PBEsol run on Zr2IrCo [R-3m], neutral Zr vacancy, pure-element reservoirs, 32-atom supercell finished: E_f = 2.56 eV
PBEsol run on Sc5Sn3 [P63/mcm], neutral H in an interstitial position, 32-atom supercell, Sn-rich conditions finished: E_f = -0.90 eV
PET-OMat-S (machine-learned potential) run on Pd5AgZn4 [P4/mmm], neutral Zn vacancy (site 2 of 2), pure-element reservoirs, 40-atom supercell finished: E_f = 1.79 eV
PBEsol run on PtCu6Zn [P4/mmm], neutral Cu vacancy (site 1 of 2), pure-element reservoirs, 32-atom supercell finished: E_f = 1.19 eV